Simulation summary

1. In2CS in I-42d: WC directional harmonic mean hole mass ⟨1/m_h*⟩⁻¹ 0.157 mₑ
2. As2SSe2 in C2/m, at 1 GPa: rev-vdW-DF2 directional harmonic mean hole mass ⟨1/m_h*⟩⁻¹ 0.387 mₑ, median energy of optical transitions 2.341 eV
3. cubic CaSiO3 perovskite in Pm-3m, -4.5% uniaxial strain parallel to [001]: DFT (PBEsol) directional harmonic mean hole mass ⟨1/m_h*⟩⁻¹ 0.874 mₑ, strain energy per atom 19.42 meV per atom, stress along the uniaxial loading direction (positive for tension) -15.92 GPa
4. Cd3STe2 in Imm2: r2SCAN meta-GGA directional harmonic mean hole mass ⟨1/m_h*⟩⁻¹ 0.234 mₑ
5. C30H18 in P2_1/c: r2SCAN+D3(BJ) (remark: doubtful) directional harmonic mean hole mass ⟨1/m_h*⟩⁻¹ 1.368 mₑ
6. orthorhombic MgSiN2: WC directional harmonic mean hole mass ⟨1/m_h*⟩⁻¹ 1.398 mₑ
7. Sc5GaN6 in C2/m: MS1 directional harmonic mean hole mass ⟨1/m_h*⟩⁻¹ 0.419 mₑ
8. C6H2B2Cl2S4 in P-1, at 2 GPa: rVV10 (remark: doubtful) directional harmonic mean hole mass ⟨1/m_h*⟩⁻¹ 2.098 mₑ
9. ordered RbCuS0.5Te0.5 in Amm2: PBEsol+D3(BJ) (remark: doubtful) directional harmonic mean hole mass ⟨1/m_h*⟩⁻¹ 0.635 mₑ
10. C3H6CrN2O6 in P2_1/m, -1.5% equibiaxial strain in (001): r2SCAN meta-GGA (remark: doubtful) directional harmonic mean hole mass ⟨1/m_h*⟩⁻¹ 4.791 mₑ
11. AuC2N3 in Cmcm: r2SCAN meta-GGA (remark: doubtful) directional harmonic mean hole mass ⟨1/m_h*⟩⁻¹ 0.792 mₑ
12. NaSc2SbO6 in R3: HSE06 hybrid DFT (remark: doubtful) directional harmonic mean hole mass ⟨1/m_h*⟩⁻¹ 4.445 mₑ
13. LiCuSe in P63/mmc: DFT (PBEsol) directional harmonic mean hole mass ⟨1/m_h*⟩⁻¹ 0.152 mₑ
14. PbZn3SSe3 in Pmm2, +1% uniaxial strain parallel to [010]: DFT (PBEsol) (remark: doubtful) directional harmonic mean hole mass ⟨1/m_h*⟩⁻¹ 0.451 mₑ
15. RbIn2GaI4 in P2/m: r2SCAN meta-GGA (remark: doubtful) directional harmonic mean hole mass ⟨1/m_h*⟩⁻¹ 0.338 mₑ
16. Cs2PbHgCl6 in Fm-3m, -1.2% uniaxial strain parallel to [111]: MS2 directional harmonic mean hole mass ⟨1/m_h*⟩⁻¹ 0.482 mₑ